a mean-field microkinetic model on r2SCAN+rVV10//rev-vdW-DF2 (worse than guessing on published processes) gives thermal ALD of Ni on Ni(111) using sequential pulses of Ni(acac)2, HI and H2 (doses: 10 Pa for 2 s then 100 Pa for 10 s then 100 Pa for 10 s, with 5 s purges, acac: acetylacetonate) (remark: this model missed its lab check; the model has no sink for the precursor's carbon, so any that stays limits growth) a lowest temperature of the ALD window (scanned from 50 to 400 °C) of 200 °C.